{"compound": "CoNi11Zn4C2", "space_group": "Fmmm", "method": "optPBE-vdW", "remark": "doubtful: it includes the strain energy of another functional's geometry", "energy of mixing ΔE_mix (reference states: Ni6Zn2C and Co6Zn2C, both in space group P4/mmm) [meV atom⁻¹]": 16.95}